Calculated properties

At the transition-state theory on r2SCAN+rVV10 level, the reaction Si-H + H2 → Si-H + H2 of one molecule with one Si-H bond in non-crystalline SiC hydrogenated to 42 at.% H (cell formula Si40C44H60) (for one representative 1.48 Å bond, attacked Si with Si–H 1.48 Å and Si–C 1.85, 1.87 and 1.89 Å, leaving H bonded to 1 Si) (remark: not checked against measurements; the glass is a bond-switching model; other bonds change too; no tunnelling or back reaction) shows a log10 of the frequency factor in s⁻¹ at 25 °C, zero-point term included of 10.5, a base-10 logarithm of the unimolecular rate constant in s⁻¹ for reaction of the pre-reactive complex at 400 °C of -10.6, a common logarithm of the rate per bond in s⁻¹ at sorption equilibrium with 1 bar of gas at 400 °C of -14.0, a log10 of the frequency factor in s⁻¹ at 400 °C, zero-point term included of 10.4, a base-10 logarithm of the unimolecular rate constant in s⁻¹ for reaction of the pre-reactive complex at 900 °C of -1.8 and a common logarithm of the rate per bond in s⁻¹ at sorption equilibrium with 1 bar of gas at 900 °C of -5.2.

According to transition-state theory on r2SCAN+rVV10, the reaction Si-O + HF → Si-F + H-O of one molecule with one Si-O bond in Si30B8O72 model of borosilicate glass with four B for every 15 Si (attack on the Si of an SiO4 unit at one 1.62 Å bond chosen for a low saddle point, leaving O shared by 2 Si with a bridging angle of 130°) (remark: not checked against measurements; the glass is a bond-switching model; the attacked bond doesn't fully break; no tunnelling or back reaction) has a log10 of the frequency factor in s⁻¹ at 900 °C, zero-point term included of 12.6.

At the transition-state theory on r2SCAN+rVV10 level, the reaction Zn-O + H2O → Zn-OH + H-O of one molecule with one Zn-O bond in amorphous InGaZnO4 network (reaction at one typical 1.89 Å bond, where the attacked Zn has 4 O ligands and the departing O binds 2 Ga and 1 Zn at 114° and 128° to that bond) (remark: not checked against measurements; a learned potential made the glass; other bonds change too; includes the molecule's move from another atom, where it may react more easily; the attacked bond doesn't fully break; no tunnelling or back reaction) shows a log10 of the frequency factor in s⁻¹ at 25 °C, zero-point term included of 13.4, a log10 of the frequency factor in s⁻¹ at 400 °C, zero-point term included of 13.5 and a log10 of the frequency factor in s⁻¹ at 900 °C, zero-point term included of 13.6.

At the transition-state theory on r2SCAN+rVV10 level, the reaction Si-H + H2O → Si-OH + H2 of one molecule with one Si-H bond in SiN:H (amorphous, H content 20 at.%, model Si44N62H26) (for one representative 1.48 Å bond, attacked Si with Si–H 1.48 Å and Si–N 1.74, 1.75 and 1.78 Å, leaving H bonded to 1 Si) (remark: not checked against measurements; the glass is a bond-switching model; no tunnelling or back reaction) shows a log10 of the frequency factor in s⁻¹ at 25 °C, zero-point term included of 14.3, a base-10 logarithm of the unimolecular rate constant in s⁻¹ for reaction of the pre-reactive complex at 400 °C of -3.0, a common logarithm of the rate per bond in s⁻¹ at sorption equilibrium with 1 bar of gas at 400 °C of -5.1, a log10 of the frequency factor in s⁻¹ at 400 °C, zero-point term included of 13.1, a base-10 logarithm of the unimolecular rate constant in s⁻¹ for reaction of the pre-reactive complex at 900 °C of 3.5 and a common logarithm of the rate per bond in s⁻¹ at sorption equilibrium with 1 bar of gas at 900 °C of -0.4.

According to transition-state theory on r2SCAN+rVV10, the reaction Si-O + HCl → Si-Cl + H-O of one molecule with one Si-O bond in organosilicate glass (SiCOH) with CH2 as a quarter of its bridges (modelled as Si32C16O48H32) (at one 1.62 Å bond picked as typical, with the attacked Si bonded to 3 O and 1 C, and the leaving O to 2 Si at an angle of 142° to the bond) (remark: not checked against measurements; the glass is a bond-switching model; the highest of 2 saddles; rough, as the saddle's unstable mode wasn't resolved; the attacked bond doesn't fully break; a higher saddle may lie on the way; no tunnelling or back reaction) has a log10 of the frequency factor in s⁻¹ at 25 °C, zero-point term included of 10.6, a base-10 logarithm of the unimolecular rate constant in s⁻¹ for reaction of the pre-reactive complex at 400 °C of -4.8, a common logarithm of the rate per bond in s⁻¹ at sorption equilibrium with 1 bar of gas at 400 °C of -10.3, a log10 of the frequency factor in s⁻¹ at 400 °C, zero-point term included of 11.2, a base-10 logarithm of the unimolecular rate constant in s⁻¹ for reaction of the pre-reactive complex at 900 °C of 2.2 and a common logarithm of the rate per bond in s⁻¹ at sorption equilibrium with 1 bar of gas at 900 °C of -3.8.

According to transition-state theory on r2SCAN+rVV10, the reaction Si-O + NH3 → Si-NH2 + H-O of one molecule with one Si-O bond in amorphous Si4O5N2 network (attack at the Si of one SiO3N1 unit, 1.61 Å bond taken as typical, leaving O shared by 2 Si with a bridging angle of 149°) (remark: not checked against measurements; a learned potential made the glass; no tunnelling or back reaction) has a log10 of the frequency factor in s⁻¹ at 900 °C, zero-point term included of 13.2.

At the transition-state theory on r2SCAN+rVV10 level, the reaction Si-CH3 + H2 → Si-H + CH4 of one molecule with one Si-CH3 bond in methylated silica glass (SiCOH) with equal numbers of methyl groups and Si atoms (simulation cell Si22C22O33H66) (one bond selected for low E_product, r = 1.85 Å, θ(Si–C–X) = 110°/110°/113°, nearest neighbors of attacked Si: 3 O and 1 C, of leaving C: 3 H and 1 Si) (remark: not checked against measurements; the glass is a bond-switching model; other bonds change too; no tunnelling or back reaction) shows a log10 of the frequency factor in s⁻¹ at 25 °C, zero-point term included of 11.1, a base-10 logarithm of the unimolecular rate constant in s⁻¹ for reaction of the pre-reactive complex at 400 °C of -11.6, a common logarithm of the rate per bond in s⁻¹ at sorption equilibrium with 1 bar of gas at 400 °C of -17.1, a log10 of the frequency factor in s⁻¹ at 400 °C, zero-point term included of 11.1, a base-10 logarithm of the unimolecular rate constant in s⁻¹ for reaction of the pre-reactive complex at 900 °C of -2.1 and a common logarithm of the rate per bond in s⁻¹ at sorption equilibrium with 1 bar of gas at 900 °C of -7.1.

According to transition-state theory on r2SCAN+rVV10, the reaction Si-N + NH3 → Si-NH2 + H-N of one molecule with one Si-N bond in amorphous Si3N4 (at one 1.84 Å bond picked as typical, with the attacked Si bonded to 4 N, and the leaving N to 3 Si at angles of 102° and 118° to the bond) (remark: not checked against measurements; a learned potential made the glass; other bonds change too; the highest of 2 saddles; the molecule is no longer intact at the start; a higher saddle may lie on the way; no tunnelling or back reaction) has a log10 of the frequency factor in s⁻¹ at 25 °C, zero-point term included of 15.2, a base-10 logarithm of the unimolecular rate constant in s⁻¹ for reaction of the pre-reactive complex at 400 °C of 10.4, a log10 of the frequency factor in s⁻¹ at 400 °C, zero-point term included of 14.2, a base-10 logarithm of the unimolecular rate constant in s⁻¹ for reaction of the pre-reactive complex at 900 °C of 11.7 and a log10 of the frequency factor in s⁻¹ at 900 °C, zero-point term included of 13.9.

According to transition-state theory on r2SCAN+rVV10, the reaction Si-O + CH3OH → Si-OCH3 + H-O of one molecule with one Si-O bond in methylated silica glass (SiCOH) with three Si atoms for every two methyl groups (simulation cell Si27C18O45H54) (attack on the Si of an SiO4 unit at one 1.63 Å bond chosen for a low saddle point, leaving O shared by 2 Si with a bridging angle of 134°) (remark: not checked against measurements; the glass is a bond-switching model; no tunnelling or back reaction) has a log10 of the frequency factor in s⁻¹ at 25 °C, zero-point term included of 13.3, a base-10 logarithm of the unimolecular rate constant in s⁻¹ for reaction of the pre-reactive complex at 400 °C of 2.2, a common logarithm of the rate per bond in s⁻¹ at sorption equilibrium with 1 bar of gas at 400 °C of -1.8, a log10 of the frequency factor in s⁻¹ at 400 °C, zero-point term included of 12.3, a base-10 logarithm of the unimolecular rate constant in s⁻¹ for reaction of the pre-reactive complex at 900 °C of 6.2 and a common logarithm of the rate per bond in s⁻¹ at sorption equilibrium with 1 bar of gas at 900 °C of 1.0.

At the transition-state theory on r2SCAN+rVV10 level, the reaction Si-C + NH3 → Si-NH2 + H-C of one molecule with one Si-C bond in Si40O40N18C10H14 model of amorphous SiOCN with 11 at.% hydrogen (scission of a representative 1.84 Å bond, with 1 O and 3 C around the attacked silicon and 2 H and 2 Si around the leaving carbon, whose other bonds lie 105°, 109° and 114° from it) (remark: not checked against measurements; the glass is a bond-switching model; other bonds change too; includes the molecule's move from another atom, where it may react more easily; no tunnelling or back reaction) shows a log10 of the frequency factor in s⁻¹ at 25 °C, zero-point term included of 15.4, a base-10 logarithm of the unimolecular rate constant in s⁻¹ for reaction of the pre-reactive complex at 400 °C of -9.5, a log10 of the frequency factor in s⁻¹ at 400 °C, zero-point term included of 14.0, a base-10 logarithm of the unimolecular rate constant in s⁻¹ for reaction of the pre-reactive complex at 900 °C of 0.1 and a log10 of the frequency factor in s⁻¹ at 900 °C, zero-point term included of 13.7.

At the transition-state theory on r2SCAN+rVV10 level, the reaction Si-F + NH3 → Si-NH2 + HF of one molecule with one Si-F bond in FSG (SiOF) with 7 at.% F (modeled as Si36F8O68) (for one representative 1.58 Å bond, attacked Si with Si–F 1.58 Å and Si–O 1.61, 1.61 and 1.61 Å, leaving F bonded to 1 Si) (remark: not checked against measurements; the glass is a bond-switching model; no tunnelling or back reaction) shows a log10 of the frequency factor in s⁻¹ at 25 °C, zero-point term included of 14.3, a base-10 logarithm of the unimolecular rate constant in s⁻¹ for reaction of the pre-reactive complex at 400 °C of 3.4, a common logarithm of the rate per bond in s⁻¹ at sorption equilibrium with 1 bar of gas at 400 °C of -0.8, a log10 of the frequency factor in s⁻¹ at 400 °C, zero-point term included of 13.4, a base-10 logarithm of the unimolecular rate constant in s⁻¹ for reaction of the pre-reactive complex at 900 °C of 7.4 and a common logarithm of the rate per bond in s⁻¹ at sorption equilibrium with 1 bar of gas at 900 °C of 1.9.

According to transition-state theory on r2SCAN+rVV10, the reaction Si-O + H2O → Si-OH + H-O of one molecule with one Si-O bond in amorphous SiO2 of ordinary density, built by bond switching (at one 1.62 Å bond picked as typical, with the attacked Si bonded to 4 O, and the leaving O to 2 Si at an angle of 157° to the bond) (remark: not checked against measurements; the glass is a bond-switching model; rough, as the saddle's unstable mode wasn't resolved; no tunnelling or back reaction) has a log10 of the frequency factor in s⁻¹ at 900 °C, zero-point term included of 11.6.